Calculated properties

* H-occupied O vacancy in amorphous In-W oxide with In:W = 5:1, mean across sites, EF at CBM, reservoirs ½O2 and ½H2: HISS (remark: a learned potential made the glass; not checked against measurements; single trapped electrons weren't searched, and may be lower in hybrids) formation energy of the defect in the +1 charge state 3.88 eV
* α-cristobalite SiO2(101) with 4.9 single silanols per nm², reaction O-H* + SbBr3 → O-SbBr2* + HBr (first ligand exchange), 1.63 nm² cell: ωB97M-V//r2SCAN+rVV10 with a CCSD(T) cluster correction (remark: r2SCAN+rVV10 missed its lab check on barriers; a higher saddle may lie on the way) activation energy with respect to the adsorbed reactant 0.90 eV, energy of the transition state above the separated reactants 0.18 eV, Ea,rev (from adsorbed products) 0.41 eV, ΔE‡_overall, largest rise from any state to a subsequent one, desorption step included 0.97 eV